{"compound": "anatase titania", "system": "zinc-on-titanium substitution (Zn_Ti), charge -1, spin 1/2, about C2v symmetry, nucleus: Ti with 6 O at 1.84 to 2.07 Å, 2.07 Å from the atom with the most spin, mean of 2 alike", "method": "DD-PBE0 on HSE06 geometries", "remark": "this charge is never the stable one", "⁴⁷Ti isotropic hyperfine coupling constant [MHz]": 3.12, "⁴⁷Ti anisotropic hyperfine coupling b (A∥ = a + 2b) [MHz]": -0.18, "quadrupole coupling constant eQV_zz/h for titanium-47 [MHz]": 18.0, "site spin magnetisation (Voronoi-cell integration) [electrons]": -0.022}
{"compound": "monoclinic ZrO2", "space_group": "P21/c", "system": "Ti on Zr's site, charge -1, spin 1/2, about C1 symmetry, nucleus: Ti with 7 O at 2.03 to 2.34 Å, part of the defect and with the most spin", "method": "DD-PBE0 on HSE06 geometries", "remark": "transition-metal guests' couplings missed their lab check; much of the isotropic part may be the PAW potential's error; the orbital term is left out, and may be large", "⁴⁷Ti isotropic hyperfine coupling constant [MHz]": 41.9}